Computed values

With a mean-field microkinetic model on RPBE//rev-vdW-DF2 (worse than guessing on published processes), we obtain for three-step thermal ALD of WSi₂ with W(C₆H₆)₂, SiH₄ and H₂ pulses, in that order, on Si-terminated tetragonal WSi₂(112) (doses: 10 Pa for 2 s then 100 Pa for 10 s then 100 Pa for 10 s, with 5 s purges) (remark: this model missed its lab check; the model has no sink for the precursor's carbon, so any that stays limits growth; saturation is unsure, as dense layers rebuild the surface; no growth of WSi2; that may be false, as this functional puts deposition too far uphill) a net GPC (Si, 100 °C) of 0.00 atoms/nm², a net GPC (W, 100 °C) of 0.00 atoms/nm², a net GPC (Si, 200 °C) of 0.00 atoms/nm², a net GPC (W, 200 °C) of 0.00 atoms/nm², a net GPC (Si, 400 °C) of 0.026 atoms/nm² and a net GPC (W, 400 °C) of 0.013 atoms/nm².
With a mean-field microkinetic model on optB88-vdW//rev-vdW-DF2 (worse than guessing on published processes), we obtain for the TiBr₄/purge/SiH₄/purge sequence for thermal ALD of TiSi₂ on Si-terminated C49-TiSi₂(021) (cell with a < c < b) (doses: 10 Pa for 2 s then 100 Pa for 10 s, with 5 s purges) (remark: this model missed its lab check; some by-products' volatility is assumed; self-limited growth) a net GPC (Si, 300 °C) of 1.0 atoms/nm², a net GPC (Ti, 300 °C) of 0.51 atoms/nm², a net GPC (Si, 400 °C) of 3.1 atoms/nm² and a net GPC (Ti, 400 °C) of 1.6 atoms/nm².
With a mean-field microkinetic model on rev-vdW-DF2 (worse than guessing on published processes), we obtain for thermal ALD of TaSi₂ on Si-terminated TaSi₂(101̄2) using TaF₅, SiHCl₃ and H₂ in sequence (doses: 10 Pa for 2 s then 100 Pa for 10 s then 100 Pa for 10 s, with 5 s purges) (remark: this model missed its lab check; some by-products' volatility is assumed; saturation is unsure, as dense layers rebuild the surface; no growth of TaSi2; that may be false, as this functional puts deposition too far uphill) a net GPC (Si, 200 °C) of 0.027 atoms/nm², a net GPC (Ta, 200 °C) of 0.045 atoms/nm², a net GPC (Si, 300 °C) of 0.046 atoms/nm² and a net GPC (Ta, 300 °C) of 0.077 atoms/nm².